Calculated properties

We ran r2SCAN meta-GGA on a Si vacancy near the interface of SiO2 on the polar faces of 4H-SiC (model 4) (6.4 Å into the 4H-SiC from interface 2, the C face, (000-1), of 4H-SiC against SiO2, at a site bonded to 4 C) (remark: one site in one model; the same calculation in HSE06 missed its lab check) and found that its (-1/-2) charge transition level above the VBM of 4H-SiC is 2.06 eV and its (-2/-3) charge transition level above the VBM of 4H-SiC is 2.43 eV.